First-principles data

GAM run on Cs2SnBr4I2 [I4/mmm], (100) surface, 11.9 Å film finished: electron affinity = 4.9 eV